First-principles data

[HSE] Ni2Pt2Ag5 (Immm) (remark: doubtful: it includes the strain energy of another functional's geometry): mixing energy relative to Ni4Ag5 and Pt4Ag5 in the I4/mmm structure = -111.8 meV/atom
[HSE] Na2ZnSnS4 (I-42m): orientationally averaged effective hole mass (harmonic average) = 1.597 m0
[DFT-LDA] SnGeSi2O8 (P2/m), neutral Ge vacancy, 48-atom cell (remark: doubtful: the moment doesn't fit the electron count, so bands are partly filled on this k-mesh): total spin moment per cell = 3.474 μB, maximum site-projected spin moment = 0.572 μB
[HSE06+D3] MgB2F8 (C2/m), sheet, 2 layers: calculated band gap E_g = 10.41 eV
[AM05] AlGaCu (P4/nmm), (101) face, 9.9 Å film: average DOS within approximately ±0.2 eV of the Fermi level = 0.441 states/eV per atom
[r²SCAN] GaAuMg2Se4 (I-42m), neutral Mg antisite on the Au site, 32-atom cell, from the pure elements: formation energy = -1.42 eV
[HSE] TaAsO5 (P4/n), (100) surface, 10.0 Å film: calculated band gap E_g = 4.01 eV
[PET-OMAD-S (machine-learned potential)] Ga3AuSc2 (P3m1), (11-20) face, 4.3 Å film: surface energy = 1.36 J m⁻²